compound; symmetry; case; theory; remark; result
SiO2(101) (α-cristobalite, 4.9 single silanols/nm²); -; band of the Si-O stretch of OH bonded to Hf and Si (one mode per cell) at the reacting site after the step O-H* + Hf(NEt2)4 → O-Hf(NEt2)3* + HNEt2, cell covering 1.6 square nanometres; rev-vdW-DF2; "such values missed their lab check in r2SCAN+rVV10; the product may have lower forms"; harmonic vibrational frequency 844 cm⁻¹
monoclinic ZrO2; P21/c; vanadium (V, which isn't a vacancy) on Zr's site, charge +2, spin 1/2, about C1 symmetry, nucleus: Zr with 7 O at 2.01 to 2.32 Å, 2.15 Å from the atom with the most spin; PBEsol on HSE06 geometries; "hardly checked against measurements for such a metal; a lower, rearranged state exists; the isotropic part lacks core polarization"; anisotropic component (A∥ − A_iso)/2 of the ⁹¹Zr hyperfine tensor 0.41 MHz
isolated slab with 6 metal-atom layers built from bulk ferroelectric Pca21 HfO2 in the (100) orientation; -; polar axis c, 1×2 cell, bare, doped with 2 N for O and 1 O vacancy per 51 Å² cell, dopants in the second cation layer; r²SCAN+rVV10; not checked against measurements; "average bond-vector change from doping in cation layer 1, counting from the doped side 0.61 Å; average bond-vector change from doping in cation layer 2, counting from the doped side 0.49 Å; average bond-vector change from doping in cation layer 3, counting from the doped side 0.16 Å; average bond-vector change from doping in cation layer 4, counting from the doped side 0.05 Å; average bond-vector change from doping in cation layer 5, counting from the doped side 0.03 Å; average bond-vector change from doping in cation layer 6, counting from the doped side 0.01 Å"
gaseous SbMe2(NHtBu); -; name: (tert-butylamido)dimethylantimony; binary-encounter-Bethe (BEB) theory on Hartree-Fock orbitals with an ωB97M-V threshold; not checked against measurements; "total ionisation cross section σ_ion for 10 eV electrons 0.641 Å²; total ionisation cross section σ_ion for 12 eV electrons 1.56 Å²; total ionisation cross section σ_ion for 15 eV electrons 3.62 Å²; total ionisation cross section σ_ion for 20 eV electrons 8.86 Å²; total ionisation cross section σ_ion for 30 eV electrons 16.4 Å²; total ionisation cross section σ_ion for 50 eV electrons 22.4 Å²"
adsorbate-free MgO(100); -; reaction H2O → OH* + H* (dissociative adsorption), cell cross-section 1.41 nm² parallel to the surface; RPBE//r²SCAN+rVV10; not checked against measurements; E_ads of the unreacted molecule (negative = bound) -0.20 eV
dissociative ionization of gaseous ZrCl3(NCO) by electron impact to give ZrCl3 + NCO⁺ + 2 e⁻; -; -; CCSD(T)//ωB97X-D3(BJ); not checked against measurements; thermochemical threshold at 0 K 16.74 eV
hydrogen interfacial diffusion at the coincidence-lattice interface of Ir(111) against O-terminated SiO2 α-quartz (0001); -; surface cell ratio 13:4, misorientation 13.9°, ε1 = -0.4% and ε2 = -0.4% in SiO2; r2SCAN; "this method missed its lab check; an idealized interface"; "E_m(H_i) along [-101] 0.77 eV; E_m(H_i) along [1-21] 0.77 eV"
amorphous In-Ga oxide (In:Ga = 2:1); -; "In atom (bonded to 5 O; 3.01 Å from the defect) at an O vacancy (charge 0; the missing O was bonded to 2 In and 1 Ga; nearest metals Ga at 1.7 Å, In at 1.9 Å, In at 2.4 Å, In at 3.0 Å and Ga at 3.1 Å)"; LAK on r²SCAN geometries; "such values missed their lab check, which had only other elements; a learned potential made the glass; the sign means little, as η is near 1"; ¹¹⁵In NMR quadrupolar coupling parameter C_Q -209 MHz